Compound & Symmetry & Theory & Result \\
\hline
GaCo₄Y & #216 & r2SCAN & formation energy -0.10 eV/atom \\
MnFrF₃ & #166 & HSE06 & sizes of the largest moments within atomic spheres (Mn) 4.26 μB \\